Calculated properties

Li₂CdSiSe₄ (I4̄), -1.2% biaxial strain in the (001) plane
functional: PBEsol
strain normal to the (001) plane: 1.589 %

ordered Si₀.₅Ge₀.₅ (Cm)
functional: HSE06
remark: doubtful: the step to a band edge, which was taken from another method's bands, may not hold here
computed band gap: 0.87 eV
expt.: Si0.5Ge0.5 (alloy, amorphous): optical gap = 1.43 eV (film, hydrogenated a-Si,Ge:H, about 50 at.% Ge, magnetron sputtered, Tauc plot)